Crystal & Symmetry & System & Theory & Remark & Result \\
\hline
PtNi$_2$ & - & film with its surfaces parallel to the (010) planes, ~11 Å thick, outermost Ni replaced by Pd & hybrid DFT (HSE06) & doubtful: the cells may be in different spin or electronic states, so their differences needn't come from the stated change & mean density of states in a window of roughly ±0.2 eV centred on E$_F$ 0.216 states/eV per atom; spin polarization near the Fermi level 4.43 %; maximum spin magnetic moment on a single atom 1.331 Bohr magnetons \\
WAu$_9$Sn$_2$ & P1 & dopants on nearby sites & DFT (r2SCAN) & - & mean density of states in a window of roughly ±0.4 eV centred on E$_F$ 0.380 states/eV per atom \\